{"formula": "CaSn2Te3", "sg": "Immm", "case": "neutral calcium-site vacancy, Ca-rich", "xc": "r2SCAN", "E_form [eV]": 3.66}
{"formula": "Au8GeAs15", "sg": "P1", "xc": "r2SCAN", "mean atomic volume [Å³ per atom]": 22.6}